Q: What does PBE0-D3(BJ) on r2SCAN+rVV10 geometries give for one Kr atom in amorphous SiO2 of low density (at one cell's bottleneck, in a ring of 8 Si and 8 O atoms, centred 2.36 Å from the nearest atom of the undisturbed glass, closest contact Kr to O 2.78 Å) (remark: not checked against measurements; the glass is a bond-switching model)?
A: The barrier to permeation (highest point of the easiest path through the glass, relative to the free gas) is 1.05 eV and the barrier to diffusion (highest point of the easiest path through the glass, relative to the lowest site) is 1.33 eV.

Q: What does rev-vdW-DF2 on r2SCAN+rVV10 geometries give for one N2 molecule in porous OSG (SiCOH) with CH3/Si = 2/3 (Si27C18O45H54 cell) (bottleneck geometry for a single cell: centre to nearest atom of the empty glass 2.98 Å, shortest guest–glass separation N···H 2.96 Å) (remark: not checked against measurements; the glass is a bond-switching model; what the saddle joins is unconfirmed; a lower path may be missing; the top is approximate, as no saddle converged)?
A: The barrier to permeation (highest point of the easiest path through the glass, relative to the free gas) is -0.11 eV and the barrier to diffusion (highest point of the easiest path through the glass, relative to the lowest site) is 0.08 eV.

Task: estimate the rev-vdW-DF2 on r2SCAN+rVV10 geometries result for one Ar atom in organosilicate glass (SiCOH) with 25% of its bridges as Si-CH2-Si (Si32C16O48H32 model) (at the limiting constriction of one cell, ringed by 10 Si, 3 C and 7 O atoms, centre 1.68 Å from the nearest atom of the unperturbed matrix, nearest contact Ar–H at 2.31 Å) (remark: not checked against measurements; the glass is a bond-switching model).
Answer: barrier to permeation (highest point of the easiest path through the glass, relative to the free gas) 1.21 eV and barrier to diffusion (highest point of the easiest path through the glass, relative to the lowest site) 1.47 eV

Q: What does rev-vdW-DF2 on r2SCAN+rVV10 geometries give for one CH4 molecule in hydrogenated amorphous silicon nitride (a-SiN:H, 20 at.% H, Si44N62H26 supercell) (at the bottleneck of one simulation cell, within a ring of 6 Si and 6 N, centered 0.89 Å from the nearest atom of the unperturbed glass, shortest contact H···N 1.86 Å) (remark: not checked against measurements; the glass is a bond-switching model)?
A: The barrier to permeation (highest point of the easiest path through the glass, relative to the free gas) is 4.58 eV and the barrier to diffusion (highest point of the easiest path through the glass, relative to the lowest site) is 5.02 eV.

Task: estimate the r2SCAN on r2SCAN+rVV10 geometries result for one Kr atom in B/P co-doped amorphous silica (3 B and 2 P per 14 Si, Si28B6P4O75 supercell) (passing through a ring of 5 Si, 2 P and 7 O at one periodic cell's bottleneck, centred 0.89 Å from the nearest atom of the undisturbed structure, closest contact 2.79 Å between Kr of the gas and O of the glass) (remark: not checked against measurements; the glass is a bond-switching model; bonds of the glass change; counted from a lower form of the glass).
Answer: barrier to permeation (highest point of the easiest path through the glass, relative to the free gas) 1.41 eV and barrier to diffusion (highest point of the easiest path through the glass, relative to the lowest site) 1.39 eV

Q: What does PBE0-D3(BJ) on r2SCAN+rVV10 geometries give for one H2O molecule in amorphous SiO2 with one OH group per six Si atoms (Si36O75H6 model) (at the bottleneck of one simulation cell, within a ring of 7 Si and 7 O, centered 2.25 Å from the nearest atom of the unperturbed glass, shortest contact H···O 1.62 Å) (remark: not checked against measurements; the glass is a bond-switching model; a lower path may be missing)?
A: The barrier to permeation (highest point of the easiest path through the glass, relative to the free gas) is 0.42 eV and the barrier to diffusion (highest point of the easiest path through the glass, relative to the lowest site) is 1.18 eV.

Q: What does rev-vdW-DF2 on r2SCAN+rVV10 geometries give for one Ne atom in hydrogenated amorphous silicon carbide (SiC:H) with 42% H (modelled as Si40C44H60) (remark: not checked against measurements; the glass is a bond-switching model)?
A: The barrier to permeation (highest point of the easiest path through the glass, relative to the free gas, median over 5 cells) is 1.02 eV and the barrier to diffusion (highest point of the easiest path through the glass, relative to the lowest site, median over 5 cells) is 1.06 eV.

Q: What does r2SCAN+rVV10 give for one Ne atom in amorphous carbon-doped silicon oxide (SiCOH) with a methyl/Si molar ratio of one third (represented by Si30C10O55H30) (bottleneck geometry for a single cell: centre to nearest atom of the empty glass 2.1 Å, shortest guest–glass separation Ne···H 2.25 Å) (remark: not checked against measurements; the glass is a bond-switching model)?
A: The barrier to permeation (highest point of the easiest path through the glass, relative to the free gas) is 0.09 eV, the barrier to diffusion (highest point of the easiest path through the glass, relative to the lowest site) is 0.24 eV and the zero-point correction to the barrier to permeation is 0.02 eV.

Q: What does rev-vdW-DF2 on r2SCAN+rVV10 geometries give for one NO molecule in hydrogenated amorphous silicon carbonitride (SiCN:H) with 39% H (modelled as Si36N22C28H54) (at one cell's bottleneck, centred 1.97 Å from the nearest atom of the undisturbed glass, closest contact N to H 2.09 Å) (remark: not checked against measurements; the glass is a bond-switching model; the search can miss sites where the gas takes an electron or reacts)?
A: The barrier to permeation (highest point of the easiest path through the glass, relative to the free gas) is 0.22 eV and the barrier to diffusion (highest point of the easiest path through the glass, relative to the lowest site) is 0.46 eV.

Task: estimate the PBE0-D3(BJ) on r2SCAN+rVV10 geometries result for one H2O molecule in phosphosilicate glass with one P to eight Si (modelled as Si32P4O74) (at one cell's bottleneck, in a ring of 8 Si, 1 P and 9 O atoms, centred 2.15 Å from the nearest atom of the undisturbed glass, closest contact H to O 1.78 Å) (remark: not checked against measurements; the glass is a bond-switching model).
Answer: barrier to permeation (highest point of the easiest path through the glass, relative to the free gas) 0.23 eV and barrier to diffusion (highest point of the easiest path through the glass, relative to the lowest site) 0.81 eV

Task: estimate the r2SCAN on r2SCAN+rVV10 geometries result for one Xe atom in amorphous SiOCN with 11 at.% H (Si40O40N18C10H14 model) (at the diffusion bottleneck of one supercell, ring containing 8 Si, 1 C, 2 N and 5 O, centred 2.14 Å from the nearest atom of the undistorted network, closest approach Xe···H 2.49 Å) (remark: not checked against measurements; the glass is a bond-switching model).
Answer: barrier to permeation (highest point of the easiest path through the glass, relative to the free gas) 1.90 eV and barrier to diffusion (highest point of the easiest path through the glass, relative to the lowest site) 1.71 eV

Q: What does PBE0-D3(BJ) on r2SCAN+rVV10 geometries give for one Xe atom in organosilicate glass (SiCOH) with one methyl group to each Si (modelled as Si22C22O33H66) (at one cell's bottleneck, centred 1.92 Å from the nearest atom of the undisturbed glass, closest contact Xe to H 2.77 Å) (remark: not checked against measurements; the glass is a bond-switching model)?
A: The barrier to permeation (highest point of the easiest path through the glass, relative to the free gas) is 0.92 eV and the barrier to diffusion (highest point of the easiest path through the glass, relative to the lowest site) is 1.07 eV.

Q: What does r2SCAN+rVV10 give for one Kr atom in amorphous SiOC (9 at.% C, no H, modeled as Si42C10O64) (remark: not checked against measurements; the glass is a bond-switching model)?
A: The barrier to permeation (highest point of the easiest path through the glass, relative to the free gas, median over 5 cells) is 1.36 eV, the barrier to permeation with zero-point energy (highest point of the easiest path through the glass, relative to the free gas, median over 5 cells) is 1.38 eV, the barrier to diffusion (highest point of the easiest path through the glass, relative to the lowest site, median over 5 cells) is 1.70 eV and the barrier to diffusion with zero-point energy (highest point of the easiest path through the glass, relative to the lowest site, median over 5 cells) is 1.72 eV.

Q: What does r2SCAN+rVV10 give for one NO molecule in Si4O5N2 in the amorphous state (bottleneck site of one cell, centred 1.97 Å from the nearest atom of the original gas-free glass, encircled by 8 Si, 3 N and 5 O ring atoms, nearest contact oxygen to oxygen at 2.41 Å) (remark: not checked against measurements; a learned potential made the glass; the search can miss sites where the gas takes an electron or reacts)?
A: The barrier to permeation (highest point of the easiest path through the glass, relative to the free gas) is 0.72 eV and the zero-point correction to the barrier to permeation is 0.05 eV.

Q: What does PBE0-D3(BJ) on r2SCAN+rVV10 geometries give for one H2 molecule in TiO2 in the amorphous state (at the bottleneck of one simulation cell, within a ring of 5 Ti and 5 O, centered 1.67 Å from the nearest atom of the unperturbed glass, shortest contact H···O 2.03 Å) (remark: not checked against measurements; a learned potential made the glass; for the intact gas, which may also react with the glass)?
A: The barrier to permeation (highest point of the easiest path through the glass, relative to the free gas) is 1.12 eV and the barrier to diffusion (highest point of the easiest path through the glass, relative to the lowest site) is 1.18 eV.

Q: What does r2SCAN on r2SCAN+rVV10 geometries give for one Xe atom in amorphous silicon oxyfluoride (SiOF) whose F atomic fraction is 7% (represented by Si36F8O68) (at the bottleneck of one simulation cell, within a ring of 7 Si and 7 O, centered 2.47 Å from the nearest atom of the unperturbed glass, shortest contact Xe···O 2.94 Å) (remark: not checked against measurements; the glass is a bond-switching model)?
A: The barrier to permeation (highest point of the easiest path through the glass, relative to the free gas) is 1.67 eV and the barrier to diffusion (highest point of the easiest path through the glass, relative to the lowest site) is 1.70 eV.